Calculated properties

Ba2SiO4 in P2_1/m, #11 / r2SCAN / energy above hull 74 meV/atom / cohesive energy 6.06 eV/atom / density 4.90 g/cm³ [lab value: Ba2SiO4 (Pnma): density 5.48 g/cm³ (Eu2+-activated phosphor)]
Na3PrCl6 in R3, #146 / r2SCAN+rVV10 (remark: 4f levels left out) / energy above hull 54 meV/atom / density 2.65 g/cm³